DFT-r2SCAN run on baddeleyite (zirconium dioxide), C_O, oxygen site having 3 zirconium neighbours, mean distance 2.09 Å, excess of spin-up over spin-down worth 2 μB at charge +2 and 1 μB at charge +1, charge +2 relaxed to a metastable form (remark: one charge is never the lowest (negative U); such energies were too low in their lab check) finished: Eem for electron capture at q = +2 (vertical, if radiative) = 1.28 eV, Franck-Condon photoionization energy for electron release from charge +1 = 3.10 eV
B2GP-PLYP-D3(BJ)//ωB97X-D3(BJ) run on gas-phase dissociation GaMe2(hmds) → GaMe2 + hmds, hmds: bis(trimethylsilyl)amido (remark: not checked against measurements) finished: bond cleavage energy at 0 K = 4.31 eV
transition-state theory on r2SCAN+rVV10 with PBEsol's prefactor run on single Sb adatom at a close-packed step on the V(110) surface (remark: this method missed its lab check on barriers) finished: hop frequency per pathway on the terrace at 25 °C = 4.1e+06 s⁻¹, hop frequency per pathway on the terrace at 100 °C = 5.3e+07 s⁻¹, hop frequency per pathway on the terrace at 250 °C = 1e+09 s⁻¹, hop frequency per pathway on the terrace at 400 °C = 5.1e+09 s⁻¹
r2SCAN with a full core hole run on amorphous In-Ga oxide (In:Ga = 1:5), O atom (neighbours Ga at 1.81 Å (which has 4 O), Ga at 2.03 Å (6 O), In at 2.20 Å (5 O)), defect-free, quenched sample 1, 1 eV broadening, energy scale calibrated to ZnO's measured peak (remark: not checked against measurements; a learned potential made the glass) finished: X-ray absorption cross-section σ at O K-edge peak 1 of 3 = 1.25 Mb, O K-edge XANES peak height (absolute cross section, 2nd of 3 peaks) = 0.79 Mb, maximum cross-section of the 3rd of 3 peaks in the O K-edge absorption spectrum = 0.58 Mb
DFT-HSE06 run on Mg3CdTe4 (space group P-43m), Sn on Mg's site, an ordered alloy finished: highest stable charge q = 2 e, lowest stable charge state = 0.00 e
r2SCAN+rVV10//rev-vdW-DF2 run on solid Re(C5H4I)(CO)3 (C5H4I has SMILES Ic1cc[cH-]c1), crystallizing as discrete molecules in P212121, with Z = 4 for the primitive cell (remark: the same calculation in rev-vdW-DF2 missed its lab check on differences between like compounds; melting and decomposition are ignored; a very soft mode may overstate the entropy and pressure) finished: log10 vapour pressure (Pa) at 25 °C = -1.9, log10 vapour pressure (Pa) at 75 °C = 0.7, log10 vapour pressure (Pa) at 125 °C = 2.6, T_sub(P_vap = 1 Torr) = 384 K
harmonic transition-state theory on RPBE//rev-vdW-DF2 run on reaction Ti(CH3)(NH3)Cp2* → Ti(NH3)Cp2* + CH3* on N/Ti-terminated TiN(100) (remark: only an estimate, as no saddle converged) finished: log10 of the forward rate constant in s⁻¹ at 200 °C = 3.5, log10 of the forward rate constant in s⁻¹ at 300 °C = 5.3, log10 of the forward rate constant in s⁻¹ at 400 °C = 6.6, log₁₀(k_−1/s⁻¹), reverse step, per site with θ = 1 for each reacting adsorbate, T = 300 °C = 13.1
LAK on r2SCAN geometries run on amorphous Ga-Zn oxide (Ga:Zn = 1:5), Zn atom (bonded to 3 O and 1 H; to 5 O without the defect; 1.68 Å from the defect) at an O vacancy holding two H (charge 0; as two H on metals; the missing O was bonded to 2 Ga and 1 Zn; nearest metals Ga at 1.8 Å, Zn at 2.0 Å, Ga at 2.8 Å, Zn at 3.2 Å and Zn at 3.3 Å) (remark: such values missed their lab check; a learned potential made the glass; includes a lasting rearrangement of the glass; the sign means little, as η is near 1) finished: zinc-67 quadrupolar coupling C_Q = -14.2 MHz
LAK on r2SCAN geometries run on In-Ga-O in the amorphous phase (In:Ga at. ratio 2:1), O atom (bonded to 3 In; 3.30 Å from the defect) at an O vacancy (charge 0; the missing O was bonded to 1 In and 2 Ga; nearest metals Ga at 1.7 Å, Ga at 2.0 Å, In at 2.4 Å, In at 2.9 Å and Ga at 3.7 Å) (remark: such values missed their lab check; a learned potential made the glass; it may ionize in a larger cell) finished: ¹⁷O quadrupolar coupling constant C_Q = 4.64 MHz
HISS run on interstitial Si near the interface of SiO2 on Si(001) (model 3), 5.4 Å into the Si from interface 1, bonded to 4 Si at charge +2, bonded to 4 Si at charge -1, Fermi level at the VBM of Si, against Si (remark: one site in one model; its depth differs with its charge; not checked against measurements) finished: defect formation energy in charge state +2 = 3.07 eV, defect formation energy in charge state +1 = 3.81 eV
DFT-r2SCAN run on C on O's site with added H near the interface of amorphous HfO2 on amorphous InGaZnO4, 3.7 Å into the amorphous InGaZnO4 from interface 2 (remark: one site in one model; includes a wider rearrangement of the stack; an unsure charge correction; the passivant doesn't stay bonded at the defect; its depth differs with its charge; not checked against measurements) finished: energy required to remove the H atom to a free neutral atom at fixed defect charge +5 = 4.06 eV, E_bind of H (isolated-atom reference, positive = stable against loss of the atom), EF at the amorphous InGaZnO4 VBM = 4.12 eV, hydrogen binding energy (positive when bound, relative to the free atom) for a midgap Fermi level in amorphous InGaZnO4 = 3.37 eV, energy required to remove the H atom to a free atom, with the Fermi level at the CBM of amorphous InGaZnO4 = 2.61 eV
PW6B95-D3(BJ)//ωB97X-D3(BJ) run on the gas-phase reaction Si(CH3)2(N(CH3)2)2 + Si(OH)3(Si(OH)3) → Si(CH3)2(N(CH3)2)(Si(OH)3) + Si(OH)3(N(CH3)2), second reactant: a molecular model of an oxygen vacancy, which is an Si-Si bond; surface modeled: silica (remark: not checked against measurements) finished: ΔrH(298 K) = -7.1 kJ/mol
rev-vdW-DF2 on r2SCAN+rVV10 geometries run on x = 1.75 composition of a-SiOₓ modeled by Si40O70, reaction Si-O + HBr → Si-Br + H-O of one molecule with one Si-O bond, one bond picked for low TS energy, r = 1.65 Å, attacked Si coordination: 3 O + 1 Si, leaving O coordination: 2 Si, angle at leaving atom: 135° (remark: barely checked against measurements; the glass is a bond-switching model; probably about 0.2 eV too low, to judge by coupled cluster on molecules) finished: TS energy (relative to the isolated molecule and bare glass) = 0.31 eV, activation barrier ΔE‡ referenced to the molecule's most stable precursor state at the bond = 0.38 eV
DFT (LDA) run on polar orthorhombic (Pca21) ZrO2 with Ga on 6.25% of the cation sites and compensating vacancies on 1.56% of the O sites, in-plane lattice fixed to the polar phase's (001) plane at +2% biaxial strain, most stable orientation of this phase, one Zr30Ga2O63 special quasirandom structure (remark: not checked against measurements) finished: shortest axis of the pseudocubic unit cell = 4.941 Å, bpc (apc ≤ bpc ≤ cpc) = 5.107 Å, maximum pseudocubic lattice parameter = 5.301 Å
DFT-r2SCAN run on In-Ga-O in the amorphous phase (In:Ga at. ratio 1:2), 24 In atoms, melt-quench model no. 6, without defects (remark: not checked against measurements; a learned potential made the glass) finished: standard deviation of per-atom In 1s binding-energy shifts in the initial-state approximation = 0.30 eV, lowest initial-state In 1s core-level shift (CLS) with respect to the mean binding energy = -0.59 eV, highest initial-state In 1s binding energy minus the mean for the same atoms = 0.63 eV
r2SCAN ΔSCF on r2SCAN+rVV10 geometries run on SiO2 (amorphous, 4.1 surface OH per nm²), C atom (in C3H9OSi; bonded to 2 H, O and C) of the adsorbed product of the step O-H* + SiHMe(OEt)2 → O-SiHMe(OEt)* + EtOH, areal coverage of 0.69 per square nanometer (remark: not checked against measurements; one small patch, and a learned potential made the glass; the surface is metastable, as it has a lower form; the product may have lower forms) finished: core-level C 1s binding-energy shift (relative to C bonded to 2 H, O and C in gaseous SiHMe(OEt)2) = -0.03 eV, initial-state part of the C 1s shift (relative to C bonded to 2 H, O and C in gaseous SiHMe(OEt)2) = 0.68 eV, final-state (screening) part of the C 1s shift (relative to C bonded to 2 H, O and C in gaseous SiHMe(OEt)2) = -0.71 eV
DFT-r2SCAN run on additional O atom in a-Ta50C25N25, most stable position in a single cell, tantalum neighbors at 1.99, 2.01 and 2.21 Å (remark: a most stable site has a host atom moved to another place, and a lower one may have been missed; a learned potential made the glass) finished: net Bader charge of the oxygen atom = -1.23 e, approximate partial molar volume of oxygen (per atom) = 9.4 Å³, maximum host-atom displacement (Ta atom) = 2.00 Å
a collision-limit estimate on r2SCAN-D4//PBE0-D3(BJ) run on gas-phase reaction Cu(Me-amd) → Cu + Me-amd, Me-amd: N,N'-dimethylacetamidinato (remark: not checked against measurements) finished: log10(k∞,max/s⁻¹) at 400 °C = -2.5
HSE06-D3(BJ) on r2SCAN+rVV10 geometries run on one H atom on free-standing monolayer h-BN with a single B vacancy (remark: barely checked against measurements) finished: BE at the most stable site (vs. gas-phase atom, positive if bound) = 5.15 eV, deepest-site energy with respect to half a H2 molecule = -2.89 eV, deepest-site energy referenced to an adatom on the defect-free sheet = -5.12 eV
rev-vdW-DF2//r2SCAN+rVV10 run on bare bixbyite Y2O3(111) surface, reaction YCl3(PMe3)2* + 3 H* (on O) → Y vacancy holding 3 H + YCl3(PMe3)2(g) at a top Y atom (originally bonded to 5 O), 1.94 nm² slab cell (remark: not checked against measurements; a state may be metastable) finished: energy to desorb the etch product = 5.47 eV
HISS run on Ga dangling bond back-bonded to three N atoms near the interface of SiO2 on the polar faces of GaN, 0.7 Å into the GaN from interface 1, the Ga face, (0001), of GaN against SiO2, total charge 0, reaction: Ga• + H2S → Ga-SH + H (remark: one path at one site in one model; the dangling bond's spin starts on another atom; the released atom ends up bonded, not free; not checked against measurements) finished: formation energy of the initial state from the neutral dangling bond and gas-phase H2S = 0.21 eV, ΔEFS vs. DB⁰ + H2S(g) = 0.86 eV
r2SCAN+rVV10 run on GeSe2 glass, one He atom, single-cell bottleneck, center-to-nearest-atom distance 2.58 Å in the pristine glass, closest approach 2.72 Å between He and Se, evaluated at the transition state (remark: a learned potential made the glass) finished: highest harmonic eigenfrequency of the guest with the glass immobilised = 360 cm⁻¹, harmonic vibrational frequency of the guest's 2nd highest mode with the glass atoms frozen = 250 cm⁻¹
LAK ΔSCF on r2SCAN geometries run on amorphous In-Zn oxide (In:Zn = 1:2), In atom (with a share of the trapped electrons; neighbours O at 2.08, 2.19 and 2.26 Å; nearest metal Zn at 2.62 Å; 3.16 Å from the defect) at interstitial H (charge -1; as a hydroxyl; nearest metals Zn at 2.4 Å, Zn at 2.5 Å, Zn at 2.5 Å, Zn at 2.5 Å and In at 3.1 Å) (remark: not checked against measurements; a learned potential made the glass; it may ionize in a larger cell; metals trap two of the electrons, and in HSE06 such forms are almost never as stable as charge +1; includes a lasting rearrangement of the glass; without the cell's charged background, about 0.2 eV higher per unit of positive charge) finished: In 3d XPS binding energy shift vs. the mean over In atoms in the defect-free film = -0.53 eV
CCSD(T)//ωB97X-D3(BJ) run on reaction of SiCl4 with CH3C(O)OH to form SiCl3OC(CH3)(O) and HCl in the gas phase (remark: the same calculation in ωB97M-V missed its lab check on activation energies; part of the path wasn't followed, so the barrier may be higher) finished: activation enthalpy at 298 K relative to the separated reactants on the singlet surface = 66.2 kJ/mol
DFT-r2SCAN run on Ga-Zn-O in the amorphous phase (Ga:Zn at. ratio 1:1), O atom (bonded to 1 Ga and 2 Zn; 3.76 Å from the defect) at interstitial H (charge +1; as a hydroxyl; nearest metals Ga at 2.4 Å, Zn at 2.7 Å, Ga at 2.8 Å, Zn at 2.8 Å and Ga at 3.4 Å) (remark: such values missed their lab check; a learned potential made the glass) finished: ¹⁷O quadrupolar coupling constant C_Q = 5.09 MHz, asymmetry parameter η of the electric field gradient tensor = 0.48
DFT-r2SCAN run on PZT 50/50 (Pb2ZrTiO6) (space group No. 160), Pd_Ti finished: closest palladium–oxygen distance, charge state 0 = 2.00 Å, displacement of Pd from the lattice site in charge state 0 = 0.13 Å, closest palladium–oxygen distance, charge state -1 = 2.03 Å, displacement of Pd from the lattice site in charge state -1 = 0.11 Å, closest palladium–oxygen distance, charge state -2 = 2.17 Å, displacement of Pd from the lattice site in charge state -2 = 0.07 Å
r2SCAN ΔSCF on r2SCAN+rVV10 geometries run on clean (111) surface of copper, F atom (bonded to C; F-C 1.35 Å; one of 2 alike) of intact adsorbed hexafluorobutadiene, areal coverage of 1.14 per square nanometer (remark: not checked against measurements) finished: EB(F 1s) plus adsorbate-free surface work function, minus EB of F bonded to C in gaseous C4F6 (F–C 1.35 Å) = -2.22 eV, initial-state part of the F 1s shift (relative to F bonded to C in gaseous C4F6, F-C 1.35 Å, after adding the adsorbate-free surface's work function) = 0.42 eV, final-state (screening) part of the F 1s shift (relative to F bonded to C in gaseous C4F6, F-C 1.35 Å, after adding the adsorbate-free surface's work function) = -2.64 eV
rev-vdW-DF2 run on Si2Cl6* → SiCl2SiCl3* + Cl* on the Si-terminated CoSi2(111) surface with 3.6 CO/nm² preadsorbed, slab cell with a surface area of 1.12 nm² (remark: this method missed its lab check on clean surfaces' barriers) finished: barrier height from the adsorbed reactant to the transition state = 1.26 eV, Ea,app (from the gas-phase reactant) = 0.65 eV, transition-state destabilisation relative to the clean surface, both energies referenced to the gas (positive = less stable) = 0.30 eV
ωB97X-D3(BJ) run on gaseous SiCl(CH3)(OH)2 finished: μ = 0.97 D
detailed balance with unit sticking on optB88-vdW//rev-vdW-DF2 run on CH3C(CH3)NH adsorbate on the Hf/N-terminated HfN(100) facet (remark: the same calculation in rev-vdW-DF2 missed its lab check on binding energies) finished: log10(kd/s⁻¹) for desorption at 200 °C = -3.1, log10(kd/s⁻¹) for desorption at 300 °C = 0.5, log10(kd/s⁻¹) for desorption at 400 °C = 3.1
rev-vdW-DF2//r2SCAN+rVV10 run on clean GaAs (110), reaction Bi (adatom) + As (top layer) → Bi (top layer) + As (adatom) (incorporation of an adatom), in-plane supercell area 1.35 nm² (remark: not checked against measurements) finished: incorporation energy E_inc, negative for favourable incorporation = 0.61 eV
harmonic transition-state theory on r2SCAN+rVV10//rev-vdW-DF2 run on the reaction AlH2(EtCp)* → AlH(EtCp)* + H* on Al/Ru-terminated RuAl(110) (remark: the same calculation in rev-vdW-DF2 missed its lab check on barriers; an adsorbate's ring lies on the surface, and has nearly left its metal; the slab's lower magnetic state isn't used) finished: log10 of the forward rate constant in s⁻¹ at 200 °C = 12.4, log10 of the forward rate constant in s⁻¹ at 300 °C = 12.6, log10 of the forward rate constant in s⁻¹ at 400 °C = 12.7